SrCoSb (#194)
functional: OFR2
formation energy per atom: -0.39 eV atom⁻¹

Au₅In (#10)
functional: r²SCAN+rVV10
remark: doubtful: it includes the strain energy of another functional's geometry
formation energy per atom: -0.09 eV atom⁻¹